First-principles data

Compound & Symmetry & Theory & Remark & Mixing energy relative to AgTe₃ and AgSe₃ in the Im3̄m structure [meV atom⁻¹] \\
\hline
AgTe₂Se & I4/mmm & revPBE+D3(BJ) & doubtful: the cell and its end members may not have kept one structure & -20.43 \\